Calculated properties

crystal  system  theory  remark  result
amorphous SiO$_{2}$ film surface with an areal OH density of 4.1/nm²  Mo(CO)6 adsorbed on a full inhibitor layer of pivalic acid (bound by tBuCOOH + OH* → C5H9O2* + H2O; 2.8 per nm²), 1.45 nm² supercell, gas pressure 10 Pa  transition-state theory on optB88-vdW//r2SCAN+rVV10  not checked against measurements; one patch of a glass that a learned potential made; the slab has a lower form; with estimated vibrations  log₁₀ of the equilibrium fractional surface coverage of the undissociated molecule at 250 °C, reactions excluded -6.2
a-InGaZnO$_{4}$ (low density, 5.24 g/cc)  Zn atom (bonded to 4 O; 3.68 Å from the defect) at interstitial H (charge -1; as H on metal; nearest metals In at 1.8 Å, In at 2.8 Å, Ga at 3.0 Å, Zn at 3.2 Å and In at 3.3 Å)  r2SCAN meta-GGA  such values missed their lab check; a learned potential made the glass; usually not the lowest form at this charge; includes a lasting rearrangement of the glass  ⁶⁷Zn NMR quadrupolar coupling parameter C_Q -19.0 MHz; asymmetry η$_{Q}$ of the quadrupole coupling tensor 0.63
bare Ru(0001)  reaction Hf(MeCp)2Me(OMe) → C14H19HfO* + H* (by C-H scission; Hf(MeCp)2Me(OMe) = methoxo(methyl)bis(methylcyclopentadienyl)hafnium) at a full inhibitor layer of aniline (bound by aniline → C6H6N* + ½ H2; 1.9 per nm²), less one molecule per cell,, 1.57 nm² cell, gas at 10 Pa  transition-state theory on optB88-vdW//r2SCAN+rVV10  not checked against measurements; an unconfirmed saddle; assumes that the H is carried off; other bonds change too; with estimated vibrations  log10 of the net turnover frequency in s⁻¹ at 150 °C, neglecting competing reactions 4.1; log10 of the net turnover frequency in s⁻¹ at 250 °C, neglecting competing reactions 4.1; log10 of the net turnover frequency in s⁻¹ at 350 °C, neglecting competing reactions 4.0